Calculated properties

HSEsol run on Cr3Mn4 (I4/mmm), (001) surface, 9.7 Å film (remark: doubtful: it includes the strain energy of another functional's geometry) finished: specific surface energy = 3.9 J m⁻²
HSE06 run on Rb2K2OBr2 (I4/mmm) finished: calculated E_g (direct) = 2.148 eV
r²SCAN run on Ni3Ta2Ge (P6_3/mmc, hexagonal) finished: calculated VBM–CBM gap = 0.0 eV
r²SCAN run on FeMn2Si (I4/mmm, tetragonal), V_Si^0, 32-atom supercell finished: density of electronic states g(E) within roughly 0.4 eV on either side of the Fermi level = 0.774 states/eV per atom, spin polarization near E_F = -13.33 %